rhombohedral perovskite lanthanum aluminate, substitutional Ta on the La site by r²SCAN → closest tantalum–oxygen distance, charge state -1 2.11 Å, off-center distance of the Ta dopant, charge state -1 0.89 Å